1. MgTe in F-43m, Li on Mg's site, in the growth that favours it most: r²SCAN+rVV10 with HSE06 band edges (remark: further charges may be stable) defect formation energy at mid-gap 0.15 eV
2. MgBeS2 in I-42d, Al on Be's site, in the growth that favours it most: r²SCAN with HSE06 band edges defect formation energy at mid-gap -0.57 eV
3. Ba3P6O6N8 in P-3, interstitial H, in the growth that favours it most: r²SCAN with HSE06 band edges defect formation energy at mid-gap 1.44 eV
4. Lu(SeO3)F in P21/m, N on O's site, site 2e at 0.08 0.25 0.47, in the growth that favours it most: r²SCAN with HSE06 band edges defect formation energy at mid-gap 3.91 eV